luzonite Ga₀.₇₅Al₀.₂₅As, substitutional Mn on the Ga site, ordered alloy | HSE06 | nearest-neighbour Mn–As distance, charge state 0: 2.49 Å | displacement of Mn from the lattice site in charge state 0: 0.01 Å | nearest-neighbour Mn–As distance, charge state -1: 2.52 Å | displacement of Mn from the lattice site in charge state -1: 0.00 Å